Computed values

We ran PBEsol on the (0001) surface of BaSn3 (P63/mmc) (8.1 Å film) (remark: doubtful) and found that its density of states within about 0.2 eV of the Fermi level is 0.670 states/eV per atom.